DFT results

| formula | symmetry | system | theory | remark | result |
|---|---|---|---|---|---|
| 15R-ZnS | - | (0001)-plane biaxial strain: +0.8% | AM05+U | - | strain energy 1.102 meV/atom; avg. in-plane stress (+ = tension) 1.232 GPa |
| rock-salt LaN | Fm-3m | - | DFT-HSE06 | - | calculated min. direct gap 0.816 eV |
| hexagonal CoWP<sub>2</sub> | P6<sub>3</sub>/mmc | - | DFT-r2SCAN | - | calculated band gap 0.00 eV |
| CaY2S3O | Cm | - | vdW-DF2 | - | harmonic mean of the directional hole effective masses 1.071 m_0 |
| tetragonal Zr<sub>2</sub>ReRh | P4/mmm | - | DFT-r2SCAN | - | average volume per atom 17.7 Å³ per atom |
| MoW3O8 | Pm-3m | - | DFT (LDA) | doubtful: a missing or small moment may come from starting with too little spin, or none | max. atomic spin moment m<sub>s</sub> 1.253 μB |
| rhombohedral In<sub>2</sub>Ga<sub>3</sub>N<sub>3</sub>Bi<sub>2</sub> | R3m | - | DFT-PBEsol | without LO-TO splitting | top zone-centre optical mode 675 cm^-1 |
| tetragonal PdPtNi<sub>2</sub>GeSi | P4mm | under uniaxial strain of -0.8% in the [110] direction | DFT-PBEsol | - | min. optical phonon freq. at Γ (imag. as negative) 93.47 cm^-1 |
| rhombohedral BaPdSn<sub>2</sub> | R-3m | - | DFT-PBEsol | - | min. optical phonon freq. at Γ (imag. as negative) 77.96 cm^-1; basal-plane resistivity due to electron-phonon scattering at 300 K 18.03 μΩ-cm; c-axis resistivity due to electron-phonon scattering at 300 K 37.05 μΩ-cm; λ<sub>ep</sub> 0.301; electron mean free path at 300 K 10.21 nm |
| cubic Cs<sub>2</sub>SrCaCl<sub>6</sub> | Fm-3m | - | PET-MAD-S 1.6 (machine-learned potential) | without LO-TO splitting | top zone-centre optical mode 270 cm^-1 |
| KRb3Sr4Bi4 | I4mm | +3.6% biaxial strain in the (001) plane, other dimensions held | MN15 | - | calculated min. direct gap 1.887 eV |
| tetragonal LaW<sub>2</sub>Al<sub>4</sub> | I4/mmm | - | DFT-PBEsol | - | calculated band gap 0.00 eV |